First-principles data

## monoclinic RuAgO4 (C2/c), Mn-on-Ru substitution (Mn_Ru), 1 in 4
DFT-PBEsol results
density of states within about 0.4 eV of the Fermi level: 0.416 states/eV per atom

## hexagonal Hf5Si3 (P63/mcm), Pb-on-Si substitution (Pb_Si), 1 in 12
DFT-r2SCAN results
density of states within about 0.4 eV of the Fermi level: 0.466 states/eV per atom